Computed values

- ordered CaCuAs₀.₅Sb₀.₅ [P-6m2, no. 187], neutral V_Cu (next to 3 As), 24 atoms/cell: DFT (r2SCAN) mean radial displacement of the defect's first coordination shell (positive outward) 0.029 Å, greatest distance moved by any host atom 0.116 Å
- B₆MoV₂ [P6/mmm, no. 191], neutral v_V, 54 atoms/cell: DFT (r2SCAN) mean radial displacement of the defect's first coordination shell (positive outward) -0.040 Å, greatest distance moved by any host atom 0.046 Å
- Y6Rh5Ga [C2/m], neutral Y vacancy (next to 2 Ga, 6 Rh and 6 Y), 24-atom cell: DFT (r2SCAN) mean radial displacement of the defect's first coordination shell (positive outward) 0.061 Å, greatest distance moved by any host atom 1.301 Å
- BiHf₂Pt₉ [P4/mmm, no. 123], neutral V_Hf, 24 atoms/cell: DFT (r2SCAN) mean radial displacement of the defect's first coordination shell (positive outward) -0.044 Å, greatest distance moved by any host atom 0.300 Å
- Hf₂S₃ [R-3, no. 148], neutral V_Hf (site 1 of 3), 30 atoms/cell: DFT (r2SCAN) mean radial displacement of the defect's first coordination shell (positive outward) 0.036 Å, greatest distance moved by any host atom 0.107 Å
- CdInGaSe2Te2 [C2], neutral Te vacancy, 35-atom cell: hybrid DFT (HSE06) mean radial displacement of the defect's first coordination shell (positive outward) -0.165 Å, greatest distance moved by any host atom 0.817 Å
- SrPt2ZnIn [I-4m2], neutral Pt-on-In antisite, 25-atom cell: DFT (r2SCAN) mean radial displacement of the defect's first coordination shell (positive outward) -0.065 Å, greatest distance moved by any host atom 0.142 Å
- PSi₂Te₃Y₆ [C2/m, no. 12], neutral V_Te (site 2 of 2), 36 atoms/cell: DFT (r2SCAN) mean radial displacement of the defect's first coordination shell (positive outward) -0.012 Å, greatest distance moved by any host atom 0.036 Å
- Na₆OTe₂ [P-3m1, no. 164], neutral V_Na, 27 atoms/cell: DFT (r2SCAN) mean radial displacement of the defect's first coordination shell (positive outward) 0.198 Å, greatest distance moved by any host atom 0.428 Å
- Cr₂GaS₈Ti₂ [Imm2, no. 44], neutral V_Ti, 26 atoms/cell: DFT (r2SCAN) mean radial displacement of the defect's first coordination shell (positive outward) -0.014 Å, greatest distance moved by any host atom 0.130 Å
- Sc2GeO5 [C2/c], neutral O vacancy (site 7 of 8), 48-atom cell: hybrid DFT (HSE06) mean radial displacement of the defect's first coordination shell (positive outward) 0.040 Å, greatest distance moved by any host atom 0.044 Å
- Cu₄Hf₂Si₄Ti [C2/m, no. 12], neutral V_Cu, 33 atoms/cell: DFT (r2SCAN) mean radial displacement of the defect's first coordination shell (positive outward) -0.091 Å, greatest distance moved by any host atom 0.147 Å
- Ba₂Co₂LaO₈Ta [P4/mmm, no. 123], neutral La_Ba, 28 atoms/cell: DFT (r2SCAN) mean radial displacement of the defect's first coordination shell (positive outward) -0.071 Å, greatest distance moved by any host atom 0.223 Å
- Ag₂AuInSc₄ [R-3m, no. 166], neutral V_Au, 32 atoms/cell: DFT (r2SCAN) mean radial displacement of the defect's first coordination shell (positive outward) -0.024 Å, greatest distance moved by any host atom 0.139 Å
- MgV4GaC2 [P-6m2], neutral Ga-on-Mg antisite, 32-atom cell: DFT (r2SCAN) mean radial displacement of the defect's first coordination shell (positive outward) -0.026 Å, greatest distance moved by any host atom 0.057 Å
- TaPt9Cu2 [P4/mmm], neutral Ta-on-Cu antisite, 24-atom cell: DFT (r2SCAN) mean radial displacement of the defect's first coordination shell (positive outward) 0.004 Å, greatest distance moved by any host atom 0.093 Å
- Ag₂IrZn₅ [C2/m, no. 12], neutral Zn_Ag, 32 atoms/cell: DFT (r2SCAN) mean radial displacement of the defect's first coordination shell (positive outward) -0.023 Å, greatest distance moved by any host atom 0.064 Å
- Ca5Ag2Al [Fmmm], neutral Al vacancy, 32-atom cell: DFT (r2SCAN) mean radial displacement of the defect's first coordination shell (positive outward) 0.067 Å, greatest distance moved by any host atom 0.188 Å
- B₂K₂Se₇ [P-1, no. 2], neutral V_B, 44 atoms/cell: hybrid DFT (HSE06) mean radial displacement of the defect's first coordination shell (positive outward) -0.084 Å, greatest distance moved by any host atom 0.890 Å
- ordered Ga₀.₅Al₀.₅P₀.₅Sb₀.₅ [P2/m, no. 10], neutral Ga_P, 32 atoms/cell: DFT (r2SCAN) mean radial displacement of the defect's first coordination shell (positive outward) 0.047 Å, greatest distance moved by any host atom 0.134 Å
- Br₃CsIn [R-3, no. 148], neutral V_Cs, 30 atoms/cell: DFT (r2SCAN) mean radial displacement of the defect's first coordination shell (positive outward) 0.122 Å, greatest distance moved by any host atom 0.416 Å
- AuBi₂Y [P4/mmm, no. 123], neutral V_Y, 32 atoms/cell: DFT (r2SCAN) mean radial displacement of the defect's first coordination shell (positive outward) -0.082 Å, greatest distance moved by any host atom 0.191 Å
- Au₆Cu [P4/mmm, no. 123], neutral V_Au (8-fold site), 28 atoms/cell: DFT (r2SCAN) mean radial displacement of the defect's first coordination shell (positive outward) -0.054 Å, greatest distance moved by any host atom 0.054 Å
- Ru2NiCuAl2 [P4mm], neutral Ru vacancy (next to 8 Al, 1 Ni and 5 Ru), 24-atom cell: DFT (r2SCAN) mean radial displacement of the defect's first coordination shell (positive outward) -0.009 Å, greatest distance moved by any host atom 0.068 Å
- Hf2Co3Si4 [P21/c], neutral Co vacancy (6-fold site), 36-atom cell: DFT (PBEsol) mean radial displacement of the defect's first coordination shell (positive outward) -0.038 Å, greatest distance moved by any host atom 0.122 Å
- HfMnIr2Co2Al2 [P-4m2], neutral Co-on-Hf antisite, 32-atom cell: DFT (r2SCAN) mean radial displacement of the defect's first coordination shell (positive outward) -0.061 Å, greatest distance moved by any host atom 0.125 Å
- Al₆NbV [P4/mmm, no. 123], neutral v_Al (next to 8 Al, 2 Nb and 2 V), 32 atoms/cell: DFT (r2SCAN) mean radial displacement of the defect's first coordination shell (positive outward) -0.048 Å, greatest distance moved by any host atom 0.130 Å
- Rh₅Sr₂Zn₅ [Pmmm, no. 47], neutral V_Rh (next to 3 Rh and 5 Zn), 24 atoms/cell: DFT (r2SCAN) mean radial displacement of the defect's first coordination shell (positive outward) 0.035 Å, greatest distance moved by any host atom 0.152 Å
- AlCaCu₂ [P6₃/mmc, no. 194], neutral Ca_Al, 32 atoms/cell: DFT (r2SCAN) mean radial displacement of the defect's first coordination shell (positive outward) 0.183 Å, greatest distance moved by any host atom 0.198 Å
- Pb₂SrTe₃ [P-3m1, no. 164], neutral Sr_Pb, 24 atoms/cell: hybrid DFT (HSE06) mean radial displacement of the defect's first coordination shell (positive outward) 0.031 Å, greatest distance moved by any host atom 0.032 Å
- MoPd₆Zn [P4/mmm, no. 123], neutral Zn_Mo, 32 atoms/cell: DFT (r2SCAN) mean radial displacement of the defect's first coordination shell (positive outward) 0.021 Å, greatest distance moved by any host atom 0.031 Å
- ordered SnS₀.₅Se₀.₅ [R3m, no. 160], neutral V_Sn (next to 3 S), 28 atoms/cell: rVV10 mean radial displacement of the defect's first coordination shell (positive outward) 0.229 Å, greatest distance moved by any host atom 0.234 Å